First-principles data

Zr4WZn3 in P4/mmm, Al-for-Zn substitution (Al_Zn) (next to 1 W, 5 Zn and 8 Zr), 1 in 12
functional: SevenNet-l3i5 (machine-learned potential)
remark: doubtful: it relaxed to a cell whose proportions differ from the given one's by over 8%
energy of substitution: -0.5 eV

La2Rh3PdSn2 in P3m1, In-for-Sn substitution (In_Sn) (next to 3 Pd and 3 Rh), 1 in 8
functional: LAK
remark: doubtful: it includes the strain energy of another functional's geometry
energy of substitution: 0.2 eV

Sc4GeCBi in P2_1/m, Au-for-Bi substitution (Au_Bi), 1 in 4
functional: r2SCAN meta-GGA
energy of substitution: -0.1 eV

Cd2Zn2Se3Te in C2, Bi-for-Te substitution (Bi_Te), 1 in 4
functional: DFT-LDA
remark: doubtful: it includes the strain energy of another functional's geometry
energy of substitution: 1.9 eV

Sr2IrPt3Ge4 in C222, Ba-for-Sr substitution (Ba_Sr), 1 in 6
functional: vdW-DF2
remark: doubtful: it includes the strain energy of another functional's geometry
energy of substitution: 0.1 eV

Y6Sb5Se in C2/m, As-for-Sb substitution (As_Sb) (site 2 of 3), 1 in 15
functional: DFT-LDA
remark: doubtful: it includes the strain energy of another functional's geometry
energy of substitution: -0.7 eV

CaScZn4 in F-43m, Zr-for-Sc substitution (Zr_Sc), 1 in 4
functional: r2SCAN meta-GGA
energy of substitution: 0.6 eV

K2LiScCl6 in I4/m, Ba-for-K substitution (Ba_K), 1 in 10
functional: DFT (PBEsol)
energy of substitution: -0.6 eV